Calculated properties

monoclinic (P21/c) HfO2 with Al on 12.5% of the cation sites and compensating vacancies on 3.12% of the O sites, clamped to the polar phase's (001) plane at +2% biaxial strain, in its own lowest orientation, one quasi-random Hf28Al4O62 cell by PBEsol (remark: not checked against measurements) -> ⟨ε^S⟩, static relative permittivity 18.7, out-of-plane static dielectric constant at constant strain, long and twofold axes lying in the film plane 21.4, tr(ε∞)/3 4.75, lowest principal low-frequency permittivity at constant strain, electronic plus ionic 15.4, intermediate principal static dielectric constant (strain-clamped) 19.1, maximum principal value of the clamped static dielectric tensor (constant strain) 21.7
Br-terminated Si(001)-(2×1) except at the reaction site, reaction BH3(g) → BH2* + H* (dissociative adsorption) at the two atoms of one dimer (bare Si and bare Si), A = 2.36 nm² per surface cell by HSE06-D3(BJ)//r²SCAN+rVV10 with a CCSD(T) cluster correction (remark: not checked against measurements) -> reaction energy from separated reactants to product -2.14 eV